Computed values

Q: What does r2SCAN+SOC give for Au4Ag2ZnCd (I4/mmm) (+3% uniaxial strain along [110])?
A: The electronic density of states near the Fermi level (within about 0.2 eV) is 0.285 states/eV per atom.

Q: What does rVV10 give for ordered Bi₂Te₂Se₀.₅S₀.₅ (P2/m)?
A: The bulk modulus is 34 GPa.

Task: estimate the GGA-PBEsol result for ScK₂CsP₂O₈ (P-3m1).
Answer: frequency of the lowest Γ-point optical mode (negative values denote imaginary frequencies) 53.41 cm^-1

Q: What does MACE-MPA-0 (machine-learned potential) give for HgAg₃Ti₄ (I4/mmm)?
A: The frequency of the lowest Γ-point optical mode (negative values denote imaginary frequencies) is 67.52 cm^-1.

Task: estimate the r2SCAN meta-GGA result for MoCl₃ (R-3c).
Answer: frequency of the lowest Γ-point optical mode (negative values denote imaginary frequencies) 112.1 cm^-1

Q: What does rMS-RPBEl give for Ni6In5Sn (R32) (+0.75% shear strain between [0001] and [1-100])?
A: The computed band gap is 0.00 eV.

Q: What does r2SCAN meta-GGA give for hexagonal diamond Si (+1.5% biaxial (0001) strain at constant perpendicular cell length)?
A: The frequency of the lowest Γ-point optical mode (negative values denote imaginary frequencies) is 112.1 cm^-1.

Q: What does PBEsol+SOC give for AlTiH₆ (R-3) (fixed CrAlH₆ cell)?
A: The net magnetic moment μ is 0.12 μB/atom.

Task: estimate the GGA-PBEsol result for Al₃B₂P₄Sb (R3m) (fixed Al₃B₂As₄Sb cell).
Answer: electronic density of states near the Fermi level (within about 0.2 eV) 0.153 states/eV per atom

Task: estimate the r2SCAN meta-GGA result for AlGaScN₃ (I4mm) (pressure: 16 GPa).
Answer: volume 9.3 Å³ per atom

Task: estimate the HSE06 hybrid DFT result for Fr₂AsOCl₄F (I4mm) ([001] axis strained uniaxially by -0.8%) (remark: without LO-TO splitting).
Answer: maximum zone-center phonon frequency (no LO-TO splitting) 870 cm^-1

Task: estimate the HSE06 hybrid DFT result for VNbO₅ (P4/nmm) (pressure: 6 GPa).
Answer: computed direct gap E_g,dir 3.172 eV